When alpha-Na2UO4 is calculated with DFT-r2SCAN, the bulk modulus B is 65 GPa.
When RbPdAuCl4 (space group P21/c) is calculated with DFT-r2SCAN, the formation energy per atom is -1.02 eV per atom.
We ran DFT-r2SCAN on CaPb2OsO6 (space group P21/c) and found that its net magnetization is 0.20 μB/atom.
We ran DFT-r2SCAN on TlGeI3 (space group R3c) and found that its net magnetization is 0.00 μB/atom.
We ran DFT-PBE on CuNbS2 (space group P63mc) and found that its net magnetization is 0.00 μB/atom.
We ran HSE06+D3 on Hg3Te2Cl2 (space group I213) and found that its formation energy per atom is -0.52 eV per atom.
When Hf5CuSb3 (space group P63/mcm) is calculated with DFT-HSE06, the calculated band gap is 0.00 eV.
When NaFeCoAs2 (space group P21/m) is calculated with DFT-PBE, the max. atomic moment is 1.70 μB, the magnetic polarization J is 0.00 T, the magnitude of the spin polarisation of the Fermi-level density of states is 0.0 % and the min(E_non-FM) − EFM is -34 meV per magnetic atom.
When 2H-BaCoO3 (double counting: following, kelvin: 600) is calculated with PBEsol+DMFT at 600 K, paramagnetic, the DMFT spectral gap in the paramagnetic state is 0.0 eV, the DMFT mass enhancement is 2.6, the electronic specific heat coefficient γ per formula unit from dynamical mean-field theory is 50.4 mJ/(mol K²), the largest PM-state long-lived site magnetic moment along one axis calculated with DMFT is 0.9 μB and the largest equal-time local moment along one axis in DMFT is 1.56 μB.
We ran DFT-HSE06 on Na2SrSn (space group F-43m) and found that its calculated smallest valence-to-conduction band separation at the same k-point is 0.61 eV.
We ran rev-vdW-DF2 on Pb3S2I2 (space group R-3m) and found that its net magnetization is 0.00 μB/atom.
When NaSrFeF6 (space group P212121) is calculated with DFT-r2SCAN, the calculated band gap is 2.85 eV.
We ran DFT-r2SCAN on Ba2MgInBi4 (space group Cm) and found that its mean atomic volume is 35.7 Å^3/atom.
We ran r²SCAN+U on MnTaO3F3 (space group R3) and found that its net magnetization is 0.00 μB/atom.
We ran DFT-r2SCAN on YFe4B4 (space group P42/nmc) and found that its formation energy per atom is -0.26 eV per atom.
We ran r²SCAN+rVV10 on KSnF5 (space group P4/mmm) and found that its formation energy per atom is -2.89 eV per atom.